## Nb2RuCo3 [R-3m]
PET-OMat-S (machine-learned potential) results
volume per atom: 13 Å^3/atom

## ordered Zr0.5Ti0.5Cl2Br2 [No. 3], superlattice with 1/1 periodicity
rev-vdW-DF2 results
volume per atom: 29 Å^3/atom

## BiCu4SbSn2 [No. 187], superlattice with 1/1 periodicity
r2SCAN results
volume per atom: 20 Å^3/atom

## PbSnSe2 [R3m]
MS-B86bl results
volume per atom: 30 Å^3/atom

## ordered Zr0.5Hf0.25Ti0.25Si [No. 6], superlattice with 1/1 periodicity
r2SCAN results
volume per atom: 17 Å^3/atom

## BaSrCd2Sb4 [P4mm], 3 + 3 superlattice
SG4 results
volume per atom: 29 Å^3/atom

## YbPtSb [F-43m]
PBEsol results
volume per atom: 23 Å^3/atom

## AgMg2Ru [No. 123]
PBEsol results
volume per atom: 16 Å^3/atom